{"compound": "[Cu(C5H5N)(H2O)4]²⁺ dissolved in water", "system": "square pyramidal, doublet, ligand bound by 1 ring N; ligand, in any protonation state: pyridine", "method": "ωB97M-V/SMD//B3LYP-D4 with no outer waters", "HOMO level [eV]": -10.191, "orbital energy of the possibly diffuse LUMO [eV]": -1.171, "implicit-solvent free energy of solvation [kJ mol⁻¹]": -834.1, "magnitude of the dipole moment with the center of mass as origin [D]": 7.37}